DFT results

beta-Si3N4 (space group P63/m), interstitial Fe, charge -2, spin 1, about Cs symmetry, nucleus: N with 4 Si at 1.80 to 1.89 Å, 2.78 Å from the atom with the most spin by HSE06 (remark: the sign means little, as η is near 1) -> ¹⁴N NQCC -1.33 MHz, asymmetry parameter of the electric-field-gradient (EFG) tensor 0.95
Si2N2O (space group Cmc21), vacancy of O next to a vacancy of O, charge -1, spin 1/2, about Cs symmetry, nucleus: N with 3 Si at 1.72 to 1.80 Å, 4.36 Å from the atom with the most spin, mean of 2 alike by r²SCAN on HSE06 geometries -> ¹⁴N NQCC -2.15 MHz, local spin population from Voronoi analysis 0.026 electrons
wurtzite gallium nitride, phosphorus–fluorine complex (P_N–F_i), charge 0, spin 1/2, about Cs symmetry, nucleus: N with 4 Ga at 1.93 to 1.98 Å, 3.19 Å from the atom with the most spin by r²SCAN on HSE06 geometries (remark: this charge is never the stable one; the sign means little, as η is near 1) -> ¹⁴N NQCC -0.36 MHz
wurtzite aluminum nitride, vacancy–hydrogen complex (V_Al–H_i), charge -1, spin 1/2, about Cs symmetry, nucleus: N with 4 Al at 1.89 to 1.93 Å, 2.87 Å from the atom with the most spin, mean of 2 alike by r²SCAN on HSE06 geometries -> ¹⁴N NQCC 0.11 MHz, local spin population from Voronoi analysis 0.038 electrons